DFT results

Calculations on TiV5GaSb [#25] with r²SCAN yield a rigidity modulus of 59 GPa and a Young's modulus E of 151 GPa. With PBEsol+DMFT at 600 K, paramagnetic, we obtain for Cu2Mg3O5 [#5] a maximum root-mean-square z component of the instantaneous local moment in DMFT of 0.94 μ_B and a largest long-lived local moment along one axis in paramagnetic DMFT of 0.87 μ_B. With r²SCAN, we obtain for the (100) surface of SiB5C [C2/m] (remark: may be polar) a surface energy of 2.65 J/m². With r2SCAN+rVV10, we obtain for CoAgAs [#11] (remark: the magnetic order is undecided) a largest atomic magnetic moment of 0.41 μ_B, a magnetisation μ0M of 0.06 T, a Fermi-level spin polarization magnitude of 26 % and an E(lowest non-FM order) − E(FM) of 0.0 meV per magnetic atom. Calculations on BAsO3Se [#144] with r2SCAN+rVV10 yield a computed electronic band gap of 2.64 eV. Calculations on NaCaGd2Y3O5Br2Cl4 [#8] with r²SCAN yield an E_form of -3.00 eV/atom. Calculations on NbCrCo2 [#123] with r²SCAN yield a largest atomic magnetic moment of 2.64 μ_B, a magnetisation μ0M of 1.11 T, a Fermi-level spin polarization magnitude of 73 % and an E(lowest non-FM order) − E(FM) of 77 meV per magnetic atom. With r²SCAN, we obtain for Sc4SiS8 [#216] a volume per atom of 21.5 Å^3/atom. With r2SCAN+rVV10, we obtain for YSc3Te6 [#43] an E_form of -1.49 eV/atom. Calculations on BaHfSe3 [#62] with r2SCAN+rVV10 yield a computed electronic band gap of 0.69 eV. With r²SCAN, we obtain for Y2Fe3CoGe4 [C222] an E_form of -0.46 eV/atom. Calculations on MgAl4V3O4(BO3)4 [#6] with r2SCAN+U yield a magnetic moment of 0.00 μ_B/atom.